DFT results

According to PBEsol, the (11-20) facet of Hg1 Se2 Zn1 (P3m1) (8.3 Å thick) has an ionization energy of 5.63 eV.
According to PBE, the (11-20) facet of Hg1 Mg1 S3 Zn1 (P3m1) (6.0 Å thick) has an ionization energy of 5.75 eV.
At the PBE level, the (110) facet of Cd1 Mg1 O4 Zn2 (Amm2) (7.7 Å thick) shows an ionization energy of 5.29 eV.
At the rev-vdW-DF2 level, a 2D slab of S1 Se1 Zr1 (C2/m) (2-layer slab) shows an ionization energy of 6.04 eV.
At the HSE06@PBE level, the (11-20) facet of Ag1 La1 O2 (R-3m) (3.8 Å thick) shows an ionization energy of 5.75 eV.
According to LDA, the (11-20) facet of Al1 B1 N2 (P3m1) (7.1 Å thick) has an ionization energy of 5.20 eV.
At the PBEsol level, the (100) surface of LiZnPS4 (I-4) (8.6 Å film) shows an ionization energy of 6.25 eV.
According to HSE06@PBE, the (010) facet of Mg1 Sb2 Si1 (Pna2_1) (9.0 Å thick) has an ionization energy of 5.24 eV.
According to PBE, the (010) surface of InGaS3 (Cm) (7.6 Å film) has an ionization energy of 6.26 eV.
At the r2SCAN level, the (010) facet of Ga1 In1 N4 Sc2 (P2_1/m) (6.3 Å thick) shows an ionization energy of 4.29 eV.
According to r2SCAN+D3(BJ), the (110) surface of InAlN2 (I-42d) (10.0 Å film) has an ionization energy of 5.51 eV.
According to r2SCAN, the (100) surface of ThOSe (P4/nmm) (10.0 Å film) has an ionization energy of 4.50 eV.
At the PBEsol level, the (11-20) facet of Ge2 Se1 Sn1 Te2 (P3m1) (4.2 Å thick) shows an ionization energy of 4.82 eV.
According to r2SCAN, the (010) facet of Ge3 Si2 Sn1 (Imm2) (18.2 Å thick hydrogen-passivated film) has an ionization energy of 4.24 eV.
At the r2SCAN level, the (010) facet of Al2 As1 P1 (Cm) (9.9 Å thick) shows an ionization energy of 5.79 eV.
At the r2SCAN level, the (111) facet of β-PbF2 (3.4 Å thick) shows an ionization energy of 6.92 eV.
At the r2SCAN+D3(BJ)-ATM level, the (010) facet of Hf1 O4 Si1 (Cmmm) (9.8 Å thick) shows an ionization energy of 7.03 eV.
At the r2SCAN level, the (010) facet of Br2 Cl1 Cs1 Ge1 (Cm) (16.0 Å thick) shows an ionization energy of 5.80 eV.
At the PBE+D3(BJ) level, a 2D slab of 14H-CdI2 (P3m1) (2-layer slab) shows an ionization energy of 6.25 eV.
According to PBE, a 2D slab of Ge1 Se2 has an ionization energy of 5.67 eV.
According to PBE0@PBE, the (010) facet of ferroelectric NaNO2 (10.8 Å thick) has an ionization energy of 7.96 eV.
According to r2SCAN, the (11-20) facet of Al1 B1 Sb2 (R3m) (8.1 Å thick) has an ionization energy of 4.94 eV.
According to PBEsol, the (001) facet of Bi1 S2 (C2/m) (4.4 Å thick) has an ionization energy of 5.52 eV.
When GaN (P63mc) is measured, the ionisation energy is 7.5 eV (p-type; sum of electron affinity and band gap). At the PBE0@PBE level, the (110) surface of zinc-blende GaN (F-43m) (4.8 Å film) shows an ionization energy of 6.81 eV.